DFT results

HSE06 on r2SCAN geometries gives a Ga atom (bonded to 5 O; 3.12 Å from the defect) at interstitial H (charge -1; as H on metal; nearest metals Zn at 1.6 Å, Zn at 1.7 Å, Zn at 3.0 Å, Ga at 3.1 Å and Zn at 3.2 Å) in amorphous InGaZnO4 (a-InGaZnO4) (remark: such values missed their lab check; a learned potential made the glass; usually not the lowest form at this charge) a ⁷¹Ga quadrupolar coupling constant C_Q of -14.4 MHz.

LAK on r2SCAN geometries predicts that a Ga atom (bonded to 4 O and 1 H; to 5 O without the defect; 1.93 Å from the defect) at an O vacancy holding one H (charge +1; as H on metal; the missing O was bonded to 3 Ga; nearest metals Ga at 1.8 Å, Ga at 2.0 Å, Ga at 2.9 Å, Ga at 3.0 Å and Ga at 3.4 Å) in amorphous Ga2O3 (a-Ga2O3) (remark: such values missed their lab check; a learned potential made the glass) has a ⁷¹Ga quadrupolar coupling constant C_Q of 20.8 MHz.